Computed values

Crystal & Case & Theory & Remark & Energy cost of releasing the etch product from the surface into the gas phase [eV] \\
\hline
(100) HfF$_{4}$ & reaction Hf(CF3COO)4* → Hf vacancy + Hf(CF3COO)4(g) at a top Hf atom (originally bonded to 6 F), 1.52 nm^2 surface supercell & rev-vdW-DF2//r2SCAN+rVV10 & not checked against measurements; a state may be metastable & 3.24 \\
F-terminated bixbyite Y$_{2}$O$_{3}$(111) (3.1 F nm⁻²) & reaction YI3* → Y vacancy + YI3(g) at a top Y atom (originally bonded to 3 O and 3 F), 1.94 nm^2 surface supercell & r2SCAN+rVV10 & not checked against measurements; a state may be metastable & 8.27 \\
SnF4(001) & reaction Sn(THF)2* + 4 F* → Sn vacancy + SnF4(THF)2(g) at a top Sn atom (originally bonded to 6 F), 1.65 nm² cell & RPBE//r2SCAN+rVV10 & not checked against measurements; a state may be metastable & 0.37 \\
fluorinated m-ZrO$_{2}$($\bar{1}$11) with 18.0 F/nm² & reaction Zr(NMe2)4* → Zr vacancy + Zr(NMe2)4(g) at a top Zr atom (originally bonded to 6 F; already out on the surface, 6.4 Å from its lattice site), rebuilt surface, 1.33 nm² simulation cell & r2SCAN+rVV10 & not checked against measurements; includes a rearrangement of the surface; the surface has many rebuilt forms, and lower ones may exist; the surface is metastable, as it has a lower form & 3.49 \\
6-coordinate surface site on α-AlF$_{3}$(01$\bar{1}$2) & reaction Al(NH2)2* + F* → Al vacancy + AlF(NH2)2(g) at a top Al atom (originally bonded to 6 F), 1.92 nm^2 surface supercell & ωB97M-V//r2SCAN+rVV10 & not checked against measurements & 6.37 \\
F-terminated α-Al$_{2}$O$_{3}$(0001) (10.2 F/nm²) & reaction Al(DME)* + 3 F* → Al vacancy + AlF3(DME)(g) (DME = 1,2-dimethoxyethane) at a top Al atom (originally bonded to 3 F and 3 O), rebuilt surface, 1.37 nm² simulation cell & rev-vdW-DF2//r2SCAN+rVV10 & not checked against measurements; a state may be metastable; the surface has many rebuilt forms, and lower ones may exist & 4.74 \\
(10$\bar{1}$0) LaCl$_{3}$ & reaction La(NH2)* + 2 Cl* → La vacancy + LaCl2(NH2)(g) at a top La atom (originally bonded to 8 Cl), 1.96 nm^2 surface supercell & rev-vdW-DF2//r2SCAN+rVV10 & not checked against measurements & 4.62 \\
GaF3(01-12) with one added GaF3 unit & reaction GaBr2* + F* → GaFBr2(g) at the added Ga atom (originally bonded to 6 F), 2.01 nm² cell & RPBE//r2SCAN+rVV10 & not checked against measurements; a state may be metastable & 0.57 \\